DFT results

crystal & symmetry & system & theory & result \\
\hline
Ni1 Pd2 Si4 Zr1 & No. 6 & biaxially strained by +2.25% in the (100) plane, cell otherwise fixed & DFT-r2SCAN & mean distance to the nearest neighbour 2.388 Å; shortest distance from Zr to its first shell of neighbours 2.691 Å; longest distance from Zr to its first shell of neighbours 3.287 Å \\
Au1 Bi2 Cs3 K2 & No. 166 & under +3.6% shear between [0001] and [11-20] & DFT-r2SCAN & mean distance to the nearest neighbour 3.377 Å; shortest distance from Cs to its first shell of neighbours 3.715 Å; longest distance from Cs to its first shell of neighbours 4.623 Å \\